DFT results

[MACE-MPA-0 (machine-learned potential)] orthorhombic La3Ir (Pnma): formation energy from the elements = -0.50 eV/atom
[MS0] monoclinic BaSr2IrO6 (C2/m) (remark: doubtful: it includes the strain energy of another functional's geometry): mixing enthalpy with respect to C2/m Ba3IrO6 and C2/m Sr3IrO6 = 89.74 meV/atom
[HSE06] Mo7CrN8 (P3m1), F substituting for N (site 4 of 4), 4.17% F: electronic density of states near the Fermi level (within about 0.4 eV) = 0.250 states/eV per atom
[M05-2X] In7GaSe5S3 (P3m1): computed max. energy gap near EF = 3.439 eV, computed energy gap between occupied and unoccupied states = 3.439 eV
[r2SCAN+SOC] PdGa3Sn (P21/m), (010) surface, 3.9 Å film (remark: doubtful: it includes the strain energy of another functional's geometry): surface formation energy = 0.62 J/m²
[r2SCAN+rVV10] MgRhNiIn (F-43m): volume per atom = 14.9 Å³ per atom
[LDA] tetragonal BeGaAlTe4 (I-4): computed max. energy gap near EF = 1.008 eV, computed energy gap between occupied and unoccupied states = 1.008 eV
[r2SCAN+SOC] orthorhombic RhPtPdSn (Pmmm), neutral platinum vacancy (V_Pt), relative to the pure elements, supercell of 32 atoms (remark: doubtful: it includes the strain energy of another functional's geometry): formation enthalpy = 1.26 eV
[SOGGA] trigonal La2Pt2SbP(11-20) surface (P3m1), d_slab = 6.6 Å (remark: doubtful: it includes the strain energy of another functional's geometry): surface formation energy = 1.22 J/m²
[r2SCAN+SOC] hexagonal Mg4PtPdGe2 (P-6m2) (remark: doubtful: it includes the strain energy of another functional's geometry): formation energy from the elements = -0.51 eV/atom
[PBEsol] monoclinic V7PbAl4C4 (Cm), dopants close together: shortest Pb–Pb distance = 3.169 Å
[PBEsol] IrRh2Ni2Al5 (P4/mmm): formation energy from the elements = -0.88 eV/atom